CsLiBe$_{2}$I$_{6}$ in P1 | r2SCAN, static, by perturbation theory | static powder SHG coefficient: 2.20 pm/V | directional maximum of static d$_{SHG}$ for like polarizations: 3.70 pm/V